{"compound": "NbMo5", "space_group": "C2/m", "method": "r2SCAN", "Mo–Mo nearest-neighbor distance [Å]": 2.73, "minimum niobium–molybdenum bond distance d_min [Å]": 2.74}
{"compound": "Ru2FeV5", "space_group": "I4/mmm, no. 139", "method": "r2SCAN", "minimum vanadium–iron bond distance d_min [Å]": 2.54, "V–V nearest-neighbor distance [Å]": 2.54, "minimum vanadium–ruthenium bond distance d_min [Å]": 2.58}